tetragonal Ni9Sn2Sb in I4/mmm, neutral Ni monovacancy (V(Ni)) (site 2 of 4), 48-atom supercell, referenced to the pure elements / DFT (PBEsol) / formation energy 0.70 eV
monoclinic TaNb2MoS8 in Cm, neutral Ta on the Nb site (Ta(Nb)) (site 2 of 2), 24 atoms per supercell / HSE06+D3(BJ) / density of states within about 0.4 eV of the Fermi level 0.392 states/eV per atom
Mg2Au9 in P-1, neutral Au vacancy (site 2 of 5), 33-atom cell / r2SCAN+SOC / density of states within about 0.4 eV of the Fermi level 0.271 states/eV per atom
hexagonal Ti2Sn in P63/mmc, Be substitutional on Sn (Be(Sn)), substitution level 1/12 / DFT (PBEsol) (remark: doubtful: the average over energy may be far from the value at the Fermi level itself, and can even change the other way) / density of states within about 0.4 eV of the Fermi level 0.971 states/eV per atom